Formula & Symmetry & Case & Method & Remark & Result \\
\hline
wurtzite GaN & P63mc & Mg on Ga's site, charge -1, C3v symmetry, local vibrational mode: the 2nd highest of 2, in a phonon gap & PBEsol at r2SCAN's lattice & its lab check passed, but had no case like this & harm. freq. 355 1/cm \\
hexagonal lanthanum oxide & P-3m1 & F–Al defect pair (F_O–Al_La), charge +1, at a 6-fold site of O, Cs symmetry, local vibrational mode: the 3rd highest of 4, mostly of atoms other than the defect's Al and F & r2SCAN meta-GGA & - & mode kinetic energy fraction on O at 1.81 Å from the defect's Al 0.41; highest single-atom kinetic energy fraction of the mode among 3 O neighbors at 1.80 Å from the defect Al atom 0.18; kinetic energy distribution (KED) fraction for the 2nd most contributing of 3 O atoms located 1.80 Å from the defect Al 0.17; mode kinetic energy fraction on O at 1.80 Å from the defect Al atom (3rd highest value among 3 such neighbors) 0.17; kinetic energy distribution (KED) fraction for the Al atom in the defect 0.05 \\
monoclinic HfO2(-111) bearing 2.3 terminal OH, 2.3 bridging OH and 2.3 H2O per nm² (hydroxylated) & - & reaction O-H* + Si2Cl6 → O-Si(SiCl3)Cl2* + HCl (first ligand exchange; SiCl3 = trichlorosilyl), slab area 1.31 nm² per cell & rev-vdW-DF2//r2SCAN+rVV10 & not checked against measurements; other bonds change too & reaction energy with reactants and products at infinite separation -0.59 eV; reaction energy ΔEr before product desorption, referenced to the separated reactants -1.11 eV; desorption energy of the gas-phase product 0.51 eV \\
AlH3(N(CH3)3) surface species on Al-terminated NiAl(100) & - & - & detailed balance with unit sticking on optB88-vdW//rev-vdW-DF2 & the same calculation in rev-vdW-DF2 missed its lab check on binding energies & lg(k_des/s⁻¹) at T = 200 °C -10.6; lg(k_des/s⁻¹) at T = 300 °C -5.7; lg(k_des/s⁻¹) at T = 400 °C -2.2 \\
hydroxylated cubic bixbyite In2O3(111) with 3.4 bridging OH groups per nm² & - & reaction O-ZnMe* + H2O → O-Zn(OH)* + CH4 (co-reactant's ligand exchange; following O-H* + ZnMe2 → O-ZnMe* + CH4; the grafted Zn is bonded to one O and one OH of the surface), periodic surface cell, 1.78 nm² & r2SCAN+rVV10 & - & ΔZPE‡ (transition state minus adsorbed state) -0.14 eV; zero-point correction to ETS, with the separated reactants as the zero of energy -0.02 eV; zero-point energy correction to the adsorption energy before reaction 0.12 eV; zero-point correction to ΔE_rxn, from the separated reactants to the separated products 0.07 eV \\
reaction Ni(iPr-amd)2* → Ni(iPr-amd)* + iPr-amd* on Ni/Si-terminated NiSi(111) precovered with 3.9 I per nm² & - & 1.54 nm² cell, iPr-amd: N,N'-diisopropylacetamidinate & r2SCAN+rVV10//rev-vdW-DF2 & the same calculation in rev-vdW-DF2 missed its lab check on clean surfaces' barriers; the surface itself rearranges; the layer rearranges into a higher form than its reference, and a lower one may exist; close to its periodic image, so may depend on the cell's size; the path may rise further; a lower path may have been missed; getting through the layer probably has a higher barrier; only an estimate, as no saddle converged & activation energy from the adsorbed reactant 0.43 eV; transition-state energy referenced to the vapour-phase reactant -1.13 eV \\
clean Ir(111) surface & - & N atom (in C4H12N2Si; bonded to 2 C and Si) of reacted SiH2(NMe2)2 (split into C4H12N2Si (on Ir) and 2 × H (on Ir)), θ = 0.98 nm⁻² & r2SCAN ΔSCF on r2SCAN+rVV10 geometries & its lab check passed, but had no case like this; other products may be lower & binding energy of the N 1s photoemission line (zero at the Fermi level, calibrated using one measured line) 398.17 eV \\
interstitial H at the metastable form of the coincidence interface of IrAl(110) with O-terminated α-quartz SiO2(0001) & - & area per solute 1.27 nm², supercell with 10:6 surface cells, rotation angle 0°, in-plane strains in SiO2 of 1.4% and -0.6% & RPBE & the same calculation in r2SCAN missed its lab check; an idealized interface, with no sites tried inside the SiO2; the partner has distorted; the clean interface may be only metastable; the fracture surfaces are metastable; the conductor would break within itself first; the bare oxygen-rich face may have a lower form & Rice-Wang change in work of separation per solute atom, solute on the IrAl fracture surface (negative if embrittling) -0.14 eV \\
SiH2(GeH3)-H cluster modelling SiGe, with its Si-H bond oxidized by H2O2 + F⁻ in aqueous solution & - & +3 explicit H2O, [preassociated etchant] = 1 M, stepwise oxidation & ωB97M-V/SMD//B3LYP-D4 & this method missed its lab check & gas-phase electronic contribution to the activation free energy at 25 °C 27.0 kJ mol⁻¹; implicit solvation contribution to the free energy barrier at 25 °C 66.3 kJ mol⁻¹; ZPE correction to the activation free energy at 25 °C -8.0 kJ mol⁻¹; thermal enthalpy contribution to the Gibbs free energy of activation at 25 °C 1.1 kJ mol⁻¹; entropic contribution (−TΔS‡) to the Gibbs free energy of activation at 25 °C 44.1 kJ mol⁻¹ \\
hexagonal boron nitride & - & vacancy–N defect pair (Va_B–N_B), at the measured lattice, charge 0, spin 1/2, about Cs symmetry, nucleus: N with 3 N at 1.23 to 1.39 Å, part of the defect, 3.92 Å from the atom with the most spin & PBEsol on HSE06 geometries & - & ¹⁴N Fermi contact hyperfine constant -0.56 MHz; ¹⁴N anisotropic hyperfine constant b (A∥ = a + 2b) 0.22 MHz; ¹⁴N quadrupole coupling constant e²qQ/h 1.73 MHz; ∫(ρ↑ − ρ↓) dV over the atom's Voronoi cell -0.002 electrons \\
single Zr atom on freestanding monolayer 1H-MoTe2 with an O_Te substitutional defect in the upper face & - & - & RPBE on r2SCAN+rVV10 geometries & not checked against measurements; a trap on the path costs more to leave; from below, a trap on the path costs more to leave; assumes that the spin changes freely & out-of-plane diffusion barrier across the sheet from the top side, from the landing site 1.89 eV; ΔE‡ for upward passage through the sheet, relative to the landing site on the lower face 0.21 eV \\
InGaZnO4 (space group R3m) doped with 1.4×10²¹ cm⁻³ Ta on 11.1% of the Zn sites & - & ordered uncharged dopants of point symmetry m, crystal with separate gallium and zinc layers, r2SCAN-optimized lattice of the undoped material, spin-orbit effects ignored & LAK on r2SCAN geometries & not checked against measurements; another form is close in energy, and other methods may prefer it & average energy above EV of the second-lowest majority-spin Ta d-derived level in the CB 4.60 eV; E − EV at the bottom of the second-lowest majority-spin Ta d conduction-band level 4.24 eV; E_top(second-lowest Ta d level, majority spin, in CB) − E_VBM 4.95 eV; filling of the second-lowest majority-spin Ta d level in the conduction band 0.0 %; percentage of the second-lowest majority-spin Ta d level in the conduction band residing on the Ta atom 54 % \\
ZrO2 (Pca2₁) doped with Ce at 12.5% of the cation sublattice & - & polar-phase (111) in-plane lattice, ε∥ = 0%, this phase in its lowest-energy epitaxial orientation, single quasirandom Zr28Ce4O64 supercell & r2SCAN meta-GGA & not checked against measurements & shortest edge length of the pseudo-cubic unit cell 5.127 Å; intermediate edge length of the pseudocubic cell 5.160 Å; longest cell edge in the pseudocubic setting 5.320 Å \\
amorphous oxide with a metal composition of In:Ga:Zn = 3:2:1 & - & O atom (bonded to 2 Ga and 1 Zn; 3.34 Å from the defect) at interstitial H (charge -1; as a hydroxyl; nearest metals In at 2.4 Å, Zn at 2.4 Å, In at 2.5 Å, Ga at 2.6 Å and In at 3.1 Å) & r2SCAN meta-GGA & not checked against measurements; a learned potential made the glass; metals trap two of the electrons, and in HSE06 such forms are almost never as stable as charge +1; without the cell's charged background, about 0.2 eV higher per unit of positive charge; with the core hole its sign may differ & initial-state O 1s core-level binding energy shift relative to the O average in the defect-free film 0.42 eV; O 1s binding energy shift without final-state effects, relative to the same atom in the absence of the defect 0.13 eV \\
a regular O atom (as a self-trapping site) near the interface of amorphous HfO2 on amorphous InGaZn4O7 & - & 3.7 Å into the amorphous HfO2 from interface 1, at a site bonded to 2 Hf & TASK & one site in one model; the glass itself may hold the carrier; the same calculation in HSE06 missed its lab check & thermodynamic transition level ε(+2/0) relative to the valence band maximum of amorphous InGaZn4O7 0.06 eV \\
BN in the cubic F-43m structure with 1.56% of the N atoms replaced by C (1.3×10²¹ cm⁻³) & - & neutral dopants in a periodic supercell, lattice constants fixed at the undoped r2SCAN values, 3m site symmetry, without SOC & TASK on r2SCAN geometries & not checked against measurements; another form is close in energy, and other methods may prefer it & C character of the CBM 0.5 %; conduction band edge spin splitting (minority minus majority) 0.009 eV \\
F_O defect in a-Ga-Zn-O (Ga/Zn = 2/1) & - & O site, originally CN = 3 with r(O–Ga) = 1.82, 1.95 Å and r(O–Zn) = 1.98 Å, EC − EF = 0, w.r.t. ½F2 and ½O2 & HSE06 (relaxed in HSE06) & a learned potential made the glass; not checked against measurements; one site in one model & defect formation energy, q = +1 -0.09 eV \\
H transfer from adsorbed CH3CH2I to the surface, leaving adsorbed CH2CH2I, on Rh(111) already bearing 1.9 MeCp ligands per square nanometer & - & cell cross-section 1.57 nm^2 & rev-vdW-DF2 & this method missed its lab check on clean surfaces' barriers; only an estimate, as no saddle converged; a reactant or product has no intact minimum; the clean surface's cell may differ in width; further bonds break past the saddle & ΔΔE_TS (covered − clean, each vs. gas phase) 0.94 eV \\
gaseous SnBr3 & - & name: tin tribromide & binary-encounter-Bethe (BEB) theory on G0W0 levels//ωB97X-D3(BJ) & this method missed its lab check & peak total electron-impact ionisation cross-section 16.9 Å² \\
a Ga dangling bond (backed by three As) near the interface of Al2O3 on In0.5Ga0.5As(110) & - & 0.8 Å into the In0.5Ga0.5As from interface 2, the lower (110) face of In0.5Ga0.5As against Al2O3, total charge 0, reaction: Ga-H → H in one of that atom's back bonds & HSE06 hybrid DFT & one path at one site in one model; the bonds that change differ from those named; not checked against measurements & barrier for the forward reaction 1.54 eV; barrier height for the reverse reaction 0.49 eV; reaction energy, ΔE 1.04 eV \\
the intermediate in the aqueous cleavage of the Si-O bond of Si(OH)3-OSi(NH2)3 (a cluster model of silicon oxynitride) by HF & - & 3 further explicit waters, etchant at 1 mol/L, associative path; at this point: adduct & B3LYP-D4/C-PCM & - & interatomic distance r(Si-O) for the bond to the departing group 1.724 Å; new Si–F bond length 1.763 Å; angle between the newly formed bond and the leaving-group bond 179 degrees \\
tetragonal-phase Hf0.5Zr0.5O2 with space group P42/nmc & - & polar-phase (011) in-plane lattice, ε∥ = +1%, this phase in its lowest-energy epitaxial orientation, single quasirandom Hf16Zr16O64 supercell & r2SCAN+rVV10 & - & mean in-plane stress (tensile positive) 3.4 GPa \\
amorphous oxide with a metal composition of In:Ga:Zn = 2:3:1 & - & O atom (bonded to 3 In and 1 Ga; 3.68 Å from the defect) at interstitial H (charge -1; as H on metal; nearest metals Ga at 1.9 Å, In at 1.9 Å, Ga at 3.0 Å, Ga at 3.2 Å and Ga at 3.3 Å) & LAK on r2SCAN geometries & such values missed their lab check; a learned potential made the glass; usually not the lowest form at this charge; the sign means little, as η is near 1 & nuclear quadrupole coupling constant C_Q of ¹⁷O -3.32 MHz \\
the reactant complex of the gas-phase ligand exchange Rh(EtCp)(CO)2 + AlH3 → RhH(CO)2 + AlH2(EtCp) & - & singlet & ωB97X-D3(BJ) & - & separation of the aluminum and carbon atoms between which the reaction forms a bond 3.13 Å; Mayer bond order (MBO) of the Al–C bond created during the reaction 0.07 \\
Co thermal ALD process Co(CO)3(NO)/O2/CH3OH on Co(0001) & - & doses: 10 Pa for 2 s then 100 Pa for 10 s then 100 Pa for 10 s, with 5 s purges & a mean-field microkinetic model on optB88-vdW//rev-vdW-DF2 (worse than guessing on published processes) & this model missed its lab check; the model has no sink for the precursor's carbon, so any that stays limits growth; no growth of Co, with solid Co3O4 favoured; that may be false, as this functional puts deposition too far uphill & net per-cycle Co growth at 100 °C 0.00 atoms/nm² \\
gas-phase dissociation Hf(SiH3)(NMe2)3 → Hf(SiH3)(NMe2)2 + NMe2 & - & - & ωB97M-V//ωB97X-D3(BJ) & not checked against measurements & bond dissociation energy at 0 K 4.43 eV \\
monoclinic zirconia & P21/c & substitutional Au on the Zr site (Au_Zr), charge -2, spin 1/2, about C1 symmetry, nucleus: Zr with 7 O at 2.07 to 2.30 Å, 3.05 Å from the atom with the most spin & PBEsol on HSE06 geometries & not checked against measurements & CQ(⁹¹Zr) -20.4 MHz \\
bixbyite yttrium oxide & - & substitutional Co on the Y site (Co_Y), yttrium site having 6 oxygen neighbours, mean distance 2.28 Å, excess of spin-up over spin-down worth 4 μB at charge 0 and 3 μB at charge -1 & DD-r2SCAN & - & configuration coordinate displacement ΔQ for the 0/-1 transition 1.97 amu^½ Å; ΔR_max between charge states 0 and -1 0.25 Å \\
a single Bi adatom at a B step (with a triangular microfacet) of Cu(111) & - & - & RPBE & the same calculation in r2SCAN+rVV10 missed its lab check on barriers & diffusion barrier for hops on the terrace above the step 0.027 eV; migration barrier along the step bottom, by hopping 0.285 eV; step-descent barrier by hopping, from the upper step edge 0.562 eV; ES barrier for descent by hopping, E_saddle(step) − E_saddle(terrace) 0.490 eV; activation energy for step descent via the exchange mechanism, starting at the upper edge 0.047 eV; EES (exchange), descent saddle relative to terrace saddle -0.024 eV \\
F-43m InSb containing 2.3×10²⁰ cm⁻³ of Be_In defects (1.56% of In sites) & - & non-SOC calculation, ordered array of charge-neutral dopants, undoped r2SCAN+rVV10 cell parameters & r2SCAN meta-GGA & not checked against measurements & VBM position above EF 0.124 eV; energy difference between the conduction band edge and the Fermi level (Ec − EF) 0.245 eV \\
surface reaction of adsorbed NH2 with adsorbed O, giving adsorbed NH and OH, on the Al-terminated (110) face of D0₂₃-type ZrAl3 & - & - & RPBE//rev-vdW-DF2 & - & activation energy Ea (reference: reactants adsorbed separately) 1.45 eV \\
amorphous indium zinc oxide with an atomic In:Zn ratio of 1:3 & - & In atom (bonded to 5 O; 3.68 Å from the defect) at an O vacancy holding one H (charge +1; as H on metal; the missing O was bonded to 1 In and 3 Zn; nearest metals Zn at 1.7 Å, Zn at 2.2 Å, In at 2.2 Å, Zn at 2.5 Å and Zn at 3.2 Å) & r2SCAN meta-GGA & such values missed their lab check, which had only other elements; a learned potential made the glass & ¹¹⁵In quadrupole coupling C_Q (eQV_zz/h) 271 MHz; electric-field-gradient (EFG) asymmetry η 0.81 \\